We ran r2SCAN-D4//ωB97X-D3(BJ) on the gas-phase dissociative ionization e⁻ + SiMe2(OH)2 → SiMe(OH)2⁺ + CH3 + 2 e⁻ (remark: not checked against measurements) and found that its thermochemical threshold at 0 K is 10.16 eV.
When fragmentation of a free AgS molecule into atomic silver and the S⁻ anion upon electron capture is calculated with B2GP-PLYP-D3(BJ)//ωB97X-D3(BJ) (remark: not checked against measurements), the thermochemical threshold at 0 K is 0.21 eV.
We ran B2GP-PLYP-D3(BJ)//ωB97X-D3(BJ) on the gas-phase dissociative ionization e⁻ + MoCpMe → MoCp + CH3⁺ + 2 e⁻ (remark: not checked against measurements) and found that its thermochemical threshold at 0 K is 12.94 eV.
When the gas-phase dissociative electron attachment e⁻ + InMe2(vinyl) → InMe(vinyl)⁻ + CH3 is calculated with ωB97M-V//ωB97X-D3(BJ) (remark: not checked against measurements), the thermochemical threshold at 0 K is 1.36 eV.
We ran r2SCAN-D4//ωB97X-D3(BJ) on the gas-phase dissociative ionization e⁻ + SnMe3(OMe) → SnMe2(OMe)⁺ + CH3 + 2 e⁻ (remark: not checked against measurements) and found that its thermochemical threshold at 0 K is 9.20 eV.
When the gas-phase dissociative ionization e⁻ + SiH3(OSiMe3) → SiH3 + OSiMe3⁺ (rearranged) + 2 e⁻ is calculated with ωB97M-V//ωB97X-D3(BJ) (remark: not checked against measurements), the thermochemical threshold at 0 K is 11.45 eV.
When the gas-phase dissociative electron attachment e⁻ + In(C5Me5) → In + C5Me5⁻ is calculated with ωB97M-V//ωB97X-D3(BJ) (remark: not checked against measurements), the thermochemical threshold at 0 K is 1.57 eV.
We ran PBE0-D3(BJ)//ωB97X-D3(BJ) on O⁻ production by DEA to gas-phase TeO3 with TeO2 as the neutral fragment (remark: not checked against measurements) and found that its thermochemical threshold at 0 K is 0.40 eV.
We ran ωB97M-V//ωB97X-D3(BJ) on the NiCl⁻ + NH2 channel of dissociative attachment to NiCl(NH2) in the gas phase (remark: not checked against measurements; a ground state's spin is unsure) and found that its thermochemical threshold at 0 K is 1.70 eV.
We ran ωB97M-V//ωB97X-D3(BJ) on the gas-phase ion-pair formation e⁻ + Zr(NMe2)2(OH)2 → Zr(NMe2)(OH)2⁺ + NMe2⁻ + e⁻ (remark: not checked against measurements) and found that its thermochemical threshold at 0 K is 9.05 eV.
We ran B2GP-PLYP-D3(BJ)//ωB97X-D3(BJ) on the gas-phase dissociative electron attachment e⁻ + TaI → Ta⁻ + I (remark: not checked against measurements; includes a large, rough spin-orbit shift; a ground state's spin is unsure; an atom's spin-orbit lowering may be too small) and found that its thermochemical threshold at 0 K is 2.70 eV.
When the gas-phase dissociative ionization e⁻ + Ni(acac)2 → Ni(acac)⁺ + acac + 2 e⁻ (acac: acetylacetonato) is calculated with r2SCAN-D4//ωB97X-D3(BJ) (remark: not checked against measurements; a ground state's spin is unsure), the thermochemical threshold at 0 K is 11.21 eV.